r2SCAN+rVV10 predicts that C₁₄H₁₆ in #2 has a C44 of 5.4 GPa, a C55 of 5.4 GPa, a C66 of 6.8 GPa, a C14 of 1.3 GPa, a C15 of 1.3 GPa and a C16 of -1.3 GPa.